Computed values

- rhombohedral InGaZnO₄ (R3m), (112̄0) surface, 4.9 Å thick film: DFT (LDA) electron affinity 4.92 eV
- trigonal InGaNAs (P3m1), (112̄0) surface, 7.5 Å thick film: DFT (r2SCAN) surface energy 0.57 J/m2
- rhombohedral ordered ZnSe₀.₂Te₀.₈ (R3m): PET-MAD-S 1.6 (machine-learned potential) lowest optical phonon at the zone centre (negative if imaginary) 31.90 cm⁻¹
- chalcopyrite CuInSe2 (I-42d), (110) surface, 4.2 Å film: DFT-PBE electron affinity 4.06 eV; vs observed: CuInSe2 (chalcopyrite, I-42d): electron affinity = 4.58 eV (300 K)
- orthorhombic Na₄SeSO₈ (F222): PBEsol+D3(BJ) (remark: doubtful: it includes the strain energy of another functional's geometry) formation energy -1.72 eV/atom
- fcc In, (0 0 1) surface, 16.4 Å thick film: DFT-PBEsol work function 3.97 eV; vs observed: In (I4/mmm): work function = 4.09 eV (polycrystal, photoelectric effect)
- Y2Si2O7 (P21/m), Zr substituting for Y, 1 in 8: DFT (LDA) net spin moment of the cell 1 μB, largest spin moment on one atom 0.714 μB
- monoclinic PtNi₄ (C2/m): MACE-MPA-0 (machine-learned potential) volume 12.0 Å³/atom
- MgAlB4 (Immm), neutral B vacancy, 24-atom cell: DFT (r2SCAN) mean outward shift of the defect site's first shell of neighbours 0.127 Å, largest shift of a host atom 0.169 Å
- orthorhombic CdZn₃Se₃Te (Pmm2): DFT-PBE lattice constant a 4.211 Å, lattice constant b 4.212 Å, lattice constant c 11.96 Å, density 5.266 g/cm³, mean distance to the nearest neighbour 2.548 Å, mean distance from Se to its 4 nearest neighbours 2.566 Å
- rhombohedral NaYAsBr (R3m), (112̄0) surface, 12.4 Å thick film: HSE06@PBE electron affinity 2.23 eV
- rhombohedral Ca₂N (R3̄m), (112̄0) surface, 5.3 Å thick film: DFT-PBEsol mean distance to the nearest neighbour 2.229 Å, distance between the film's outermost nuclei 3.470 Å, shortest distance between two atoms 2.176 Å